Simulation summary

At the PBEsol level, In3GaTe2S2 in F222 shows a heat of formation of -0.27 eV/atom. According to PET-OMAD-S (machine-learned potential), GeHfO3 in Pm-3m (at 3 GPa) has a volume per atom of 13.1 Å³/atom. According to HSE06+D3(BJ), Au2N2C2SO in Pm (at the lattice parameters of Ag2N2C2SO) has a calculated smallest direct gap of 3.385 eV. According to r2SCAN, Cu2Fe5Pd in Imm2 has an electronic density of states near the Fermi level (within about 0.2 eV) of 0.691 states/eV per atom, a spin polarization ratio near the Fermi energy of -60.75 % and a maximum spin magnetic moment on a single atom of 2.930 Bohr magnetons. According to TASK, FrK2AgAu2Sb2 in C2/m has a strong-absorption onset (α = 10 μm⁻¹) of 2.472 eV, a reflectance (589 nm) of 26.81 %, a real part of the complex refractive index at 589 nm of 3.145, an extinction coefficient k at 589 nm of 0.095, a real part of the complex refractive index at 193 nm of 1.247 and an extinction coefficient k at 193 nm of 1.252. At the PBEsol level, RaBi2O6 in P-31m shows a bulk elastic modulus of 73 GPa. According to PBEsol, NbAl4 in I4/m has an electronic density of states near the Fermi level (within about 0.2 eV) of 0.554 states/eV per atom. At the HSE06 level, orthorhombic BeSiN2 (-1.5% (010) biaxial strain) shows a calculated smallest direct gap of 6.713 eV, a reciprocal of the direction-averaged inverse hole effective mass of 0.721 m0, a total energy per atom referenced to zero strain of 7.010 meV atom⁻¹ and an average in-plane stress (tensile positive) of -8.904 GPa. According to r2SCAN, RbGdTe2 in R-3m has a calculated band gap of 1.45 eV. At the PBE0 level, chalcopyrite ZnSnP2 in I-42d (+2% (110) biaxial strain) shows a calculated band gap of 1.99 eV. Measurements on unstrained ZnSnP2 (chalcopyrite, I-42d) find a band gap of 1.66 eV (at Γ). At the DD-r2SCANH level, C5H4N2O3Se2 in P-1 shows a calculated smallest direct gap of 4.585 eV. At the PBEsol level, Ir2ZnAl in Pm-3m shows an energy per atom referenced to the Fm-3m atomic arrangement of -5.260 meV atom⁻¹. According to HSE06+D3, Pt5S8Se2 in P-3m1 has a volume per atom of 19.1 Å³/atom. According to LDA, fcc Ir in Fm-3m has a bulk elastic modulus of 413 GPa. In experiments on it, the bulk modulus is 360 GPa (fcc, 300 K, MgO pressure medium, to 35 GPa, XRD compression). According to r2SCAN+D3(BJ), C12H12Br2Cl2AgN2 in P-1 has a heat of formation of -0.14 eV/atom. According to PBEsol, BaSn in R-3m (remark: doubtful) has an electronic density of states near the Fermi level (within about 0.2 eV) of 0.816 states/eV per atom, an average v_F of 5.356 10⁵ m/s and an E − E(P63/mmc) of 181.0 meV atom⁻¹. At the HSE06 level, BaNb6O16 in Amm2 shows a volume per atom of 13.0 Å³/atom. According to vdW-DF, Sc2PdCu2 in I4/mmm has an electronic density of states near the Fermi level (within about 0.2 eV) of 0.471 states/eV per atom. According to LDA, Ti3AuIn2 in P4/mmm has an electronic density of states near the Fermi level (within about 0.2 eV) of 0.974 states/eV per atom. According to PBEsol, Ru3Co2Al5 in R-3m (at 6 GPa) has an electronic density of states near the Fermi level (within about 0.2 eV) of 0.645 states/eV per atom. According to LDA, Ni3Ag2Al in C2/m (remark: doubtful: it includes the strain energy of another functional's geometry) has a heat of formation of -0.07 eV/atom. According to AM05, WNiP in P-62m (-3.6% uniaxial strain along [0001]) has an electronic density of states near the Fermi level (within about 0.2 eV) of 0.693 states/eV per atom. At the LAK level, Ba5SrTi4O14 in Amm2 (at 1.5 GPa) shows an electron effective mass of 0.71 m0. At the HSE06 level, MoRh6Ga in P4/mmm shows a volume per atom of 13.7 Å³/atom. At the rev-vdW-DF2 level, KSbI4 in C2/m (remark: doubtful) shows a reciprocal of the direction-averaged inverse hole effective mass of 0.603 m0. At the SevenNet-l3i5 (machine-learned potential) level, Mg3Ag2P2Te in P4/mmm shows a heat of formation of -0.32 eV/atom. At the r2SCAN+rVV10 level, Fe3Co3Cu4 in P3m1 (at the lattice parameters of Fe3Co3Pd4) shows an electronic density of states near the Fermi level (within about 0.2 eV) of 0.801 states/eV per atom, a spin polarization ratio near the Fermi energy of -61.82 % and a maximum spin magnetic moment on a single atom of 3.057 Bohr magnetons. According to BEEF-vdW, Li2MgSnTe4 in I-4 has a heat of formation of -0.69 eV/atom. According to PBEsol, Ca3TaO6 in C2/m (+1.5% biaxial strain in the (100) plane) has a volume per atom of 13.7 Å³/atom. According to r2SCAN+rVV10, HfTi2Te6 in P-31m (+2.4% (0001) biaxial strain) (remark: doubtful: the average over energy may be far from the value at the Fermi level itself, and can even change the other way) has an electronic density of states near the Fermi level (within about 0.2 eV) of 0.428 states/eV per atom. According to EAM (force field), Fe4PtPd in F-43m (under uniaxial strain of +2% in the [001] direction) has a total energy per atom referenced to zero strain of 3.012 meV atom⁻¹ and a uniaxial normal stress (compression negative) of 3.927 GPa. At the HSE12s level, MnNi2 in P2_1/m (uniaxially strained by +3% along [100], zero transverse strain) (remark: doubtful: the cells may be in different spin or electronic states, so their differences needn't come from the stated change) shows a magnetic moment per atom of 0.37 μB/atom.